Calculated properties

Formula; Symmetry; System; Method; Remark; Highest optical phonon frequency at Γ [cm⁻¹]
orthorhombic ThS2; Pnma; in the ThSe2 lattice; PBEsol; without LO-TO splitting; 288
tetragonal SnSi4Ge5; I-4m2; -; GFN1-xTB (tight binding); without LO-TO splitting; 344